DFT results

NaAg$_3$HfS$_4$ [Imm2]
functional: PBEsol
volume: 25.3 Å³ per atom